Calculated properties

GeSi3 in Fmm2, +2% biaxial strain in the (100) plane by DFT-PBE -> volume 23 Å³ per atom
trigonal HfMoC in P31m, no. 157 by DFT-PBEsol -> density of states within about 0.2 eV of the Fermi level 0.580 states/eV per atom